GeSn3S6Te2 (P3m1, #156) by rev-vdW-DF2 => DOS near EF (about ±0.4 eV) 0.352 states/eV per atom
Ga3Al3As4Sb2 (P3m1, #156) by PBEsol => E_form -0.2 eV atom⁻¹
FeAu2In (Pmmm, #47), +3% uniaxial strain along [100], other dimensions held by HSE06 => DOS near EF (about ±0.4 eV) 0.300 states/eV per atom, maximum atom-resolved spin moment 3.354 μ_B, strain energy 6.604 meV/atom, uniaxial stress σ (positive in tension) 3.822 GPa
PbO2 (I41/amd) by PBEsol => DOS near EF (about ±0.2 eV) 0.517 states/eV per atom
Ge2Bi2Te5 (Cm, #8), +1.6% biaxial strain in the (100) plane, other dimensions held by HSE06 => theoretical smallest direct gap 0.567 eV, strain energy 4.338 meV/atom, half-trace of the in-plane stress tensor (compression negative) 1.297 GPa
Ba2PBr (R-3m) by PBEsol+D3(BJ) => E_form -1.9 eV atom⁻¹
Pb4Sn3Se2Te5 (R3m, #160) by PBEsol => E_form -0.4 eV atom⁻¹
VPt2Se3Te3 (P3m1) by MACE-MPA-0 (machine-learned potential) (remark: doubtful: it includes the strain energy of another functional's geometry) => E_form -0.4 eV atom⁻¹
In3B3N4P2 (P3m1, #156), on the lattice of Ga3B3N4P2 by LDA => theoretical band gap Eg 0.0 eV
Ag2CuAl5 (Cmmm, #65), -1.5% biaxial strain in the (010) plane by r2SCAN => lattice parameter along the a axis 5.479 angstrom, length of lattice vector b 16.01 angstrom, cell length c 2.793 angstrom, volumetric mass density 5.616 g/cm3, mean nearest-neighbour distance 2.715 angstrom, shortest Al–neighbor distance in the first coordination shell 2.698 angstrom
V2Sn2S3Se5 (P3m1, #156), spins alternating (10-10) planes by LDA => DOS near EF (about ±0.4 eV) 0.588 states/eV per atom, maximum atom-resolved spin moment 1.101 μ_B
α2-trititanium aluminide, +1% biaxial strain in the (11-20) plane, other dimensions held by r2SCAN => mean nearest-neighbour distance 2.823 angstrom, shortest Ti–neighbor distance in the first coordination shell 2.815 angstrom, distance from Ti to its farthest first-shell neighbor 2.970 angstrom
Ru8Co (I4/mmm, #139) by GAM => cell volume per atom 14 Å3/atom
Ba2YInAg2S2Se4 (C2/m), -0.75% uniaxial strain along [100] by HSE06 => cell volume per atom 26 Å3/atom
Ag7Al2 (P-3m1, #164) by MS0 => DOS near EF (about ±0.2 eV) 0.274 states/eV per atom
KSnH (P2_1/m, #11) by PET-OMat-S (machine-learned potential) => bulk modulus K 13 GPa
K3MnCl5 (I4/mcm, #140) by PBEsol (remark: doubtful) => conduction-band effective mass 5.18 m_0
MoPdNi2Ge2 (P4mm, #99), +3.6% shear strain between [110] and [001] by revTPSS => DOS near EF (about ±0.2 eV) 0.842 states/eV per atom
TaNbN2 (Imm2) by LDA => hole effective mass (harmonic mean over directions) 0.162 m_0
Ni5In2Sn (I4/mmm, #139) by AM05 (remark: doubtful: it includes the strain energy of another functional's geometry) => E_form 0.0 eV atom⁻¹
AgPtAu6 (I4/mmm), +2.25% biaxial strain in the (110) plane, other dimensions held by PBEsol => half-trace of the in-plane stress tensor (compression negative) 7.177 GPa
NbCo3 (I4/mmm) by r2SCAN => DOS near EF (about ±0.2 eV) 0.931 states/eV per atom, average electron speed at the Fermi level 3.032 10⁵ m/s, spin polarization ratio near the Fermi energy -64.23 %, maximum atom-resolved spin moment 1.279 μ_B
Sc5RuAu4 (P4/mmm) by HSE06 => theoretical band gap Eg 0.0 eV
Hg2Be4S3Se3 (P3m1, #156) by PBEsol => cell volume per atom 19 Å3/atom
C22H8S6 (P-1) by rVV10 => lowest ω_opt(Γ) (< 0 if imaginary) 25.95 cm⁻¹
In2GaBNP3 (P1, #1), -2% biaxial strain in the (010) plane by HSE06 => distance from In to its farthest first-shell neighbor 2.645 angstrom, strain along the (010) plane normal 1.430 %
U2Cu4P5 (I4/mmm, #139) by PET-OMat-S (machine-learned potential) => elastic stiffness constant C44 73.78 GPa, Poisson's ratio νH in the Hill approximation 0.281, aggregate compressional wave velocity VP 4.924 km s⁻¹, speed of sound (shear waves, polycrystal) 2.717 km s⁻¹, Debye temperature (elastic) 360.3 K
Ti2Ge2Te7 (C2/m, #12) by PBEsol => cell volume per atom 29 Å3/atom
Fe2WCSn (P4/mmm), on the lattice of Fe2CrCSn by rMGGAC => magnetic moment 0.8 Bohr magnetons per atom
Ta5Mo2 (R-3m, #166) by r2SCAN => DOS near EF (about ±0.2 eV) 0.936 states/eV per atom
Y3Cu4As4 (Immm) by PET-OMat-S (machine-learned potential) => cell volume per atom 19 Å3/atom
SrRh2O6 (P-31m, #162) by PBEsol (remark: without LO-TO splitting) => top zone-centre optical mode 615 cm⁻¹